Within LAK on r²SCAN geometries, an O atom (bonded to 2 In and 2 Zn; 2.69 Å from the defect) at an O vacancy holding two H (charge 0; as two H on metals; the missing O was bonded to 3 In and 1 Ga; nearest metals Ga at 1.7 Å, In at 2.1 Å, In at 2.3 Å, In at 2.6 Å and Zn at 3.4 Å) in InGaZnO4 in the amorphous phase (remark: such values missed their lab check; a learned potential made the glass) is found to have a C_Q(¹⁷O) of 3.78 MHz.